CuAgSn4 (#15) was studied in r2SCAN, where its states at the Fermi level per eV per atom of its element (Cu 3d) equals 0.089, its states at the Fermi level per eV per atom of its element (Ag 4d) equals 0.056, its states at the Fermi level per eV per atom of its element (Sn 5s) equals 0.077 and its states at the Fermi level per eV per atom of its element (Sn 5p) equals 0.41. Within r2SCAN, Ca3LaPt8 (#156) is found to have a states at the Fermi level per eV per atom of its element (Ca 3d) of 0.19, a states at the Fermi level per eV per atom of its element (La 5d) of 0.62, a states at the Fermi level per eV per atom of its element (La 4f) of 0.044 and a states at the Fermi level per eV per atom of its element (Pt 5d) of 0.47. ErPdSn (Pnma) was studied in r2SCAN, where its states at the Fermi level per eV per atom of its element (Er 5d) equals 0.52, its states at the Fermi level per eV per atom of its element (Pd 4d) equals 0.20, its states at the Fermi level per eV per atom of its element (Sn 5s) equals 0.021 and its states at the Fermi level per eV per atom of its element (Sn 5p) equals 0.39. Within r2SCAN, MgTiPtGa (#216) is found to have a states at the Fermi level per eV per atom of its element (Ti 3d) of 0.98, a states at the Fermi level per eV per atom of its element (Pt 5d) of 0.34, a states at the Fermi level per eV per atom of its element (Ga 4s) of 0.059 and a states at the Fermi level per eV per atom of its element (Ga 4p) of 0.32. NbCoRhZn (#216) was studied in r2SCAN, where its states at the Fermi level per eV per atom of its element (Nb 4d) equals 0.60, its states at the Fermi level per eV per atom of its element (Co 3d) equals 0.29, its states at the Fermi level per eV per atom of its element (Rh 4d) equals 0.37 and its states at the Fermi level per eV per atom of its element (Zn 3d) equals 0.008. Within r2SCAN, LaMg2GaSn (#107) is found to have a states at the Fermi level per eV per atom of its element (La 5d) of 1.43, a states at the Fermi level per eV per atom of its element (La 4f) of 0.13, a states at the Fermi level per eV per atom of its element (Ga 4s) of 0.11, a states at the Fermi level per eV per atom of its element (Ga 4p) of 0.49, a states at the Fermi level per eV per atom of its element (Sn 5s) of 0.094 and a states at the Fermi level per eV per atom of its element (Sn 5p) of 0.34. Within r2SCAN, Y12Ga9Ge11 (#38) is found to have a states at the Fermi level per eV per atom of its element (Y 4d) of 0.42, a states at the Fermi level per eV per atom of its element (Ga 4s) of 0.020, a states at the Fermi level per eV per atom of its element (Ga 4p) of 0.20, a states at the Fermi level per eV per atom of its element (Ge 4s) of 0.012 and a states at the Fermi level per eV per atom of its element (Ge 4p) of 0.14. Ti4V2Ga3C3 (#15) was studied in r2SCAN, where its states at the Fermi level per eV per atom of its element (Ti 3d) equals 0.66, its states at the Fermi level per eV per atom of its element (V 3d) equals 1.02, its states at the Fermi level per eV per atom of its element (Ga 4s) equals 0.013, its states at the Fermi level per eV per atom of its element (Ga 4p) equals 0.11 and its states at the Fermi level per eV per atom of its element (C 2p) equals 0.027. Within r2SCAN, FeV4S8 (P63/mmc) is found to have a states at the Fermi level per eV per atom of its element (Fe 3d) of 0.13, a states at the Fermi level per eV per atom of its element (V 3d) of 0.24 and a states at the Fermi level per eV per atom of its element (S 3p) of 0.023. SrMg4In15 (P4/mmm) was studied in r2SCAN, where its states at the Fermi level per eV per atom of its element (Sr 4d) equals 0.45, its states at the Fermi level per eV per atom of its element (In 5s) equals 0.11 and its states at the Fermi level per eV per atom of its element (In 5p) equals 0.33. Within r2SCAN, ScIrAl (#62) is found to have a states at the Fermi level per eV per atom of its element (Sc 3d) of 0.81, a states at the Fermi level per eV per atom of its element (Ir 5d) of 0.31 and a states at the Fermi level per eV per atom of its element (Al 3p) of 0.60. Within r2SCAN, Rh8InSb2 (#71) is found to have a states at the Fermi level per eV per atom of its element (Rh 4d) of 0.86, a states at the Fermi level per eV per atom of its element (In 5s) of 0.080, a states at the Fermi level per eV per atom of its element (In 5p) of 0.12, a states at the Fermi level per eV per atom of its element (Sb 5s) of 0.030 and a states at the Fermi level per eV per atom of its element (Sb 5p) of 0.26.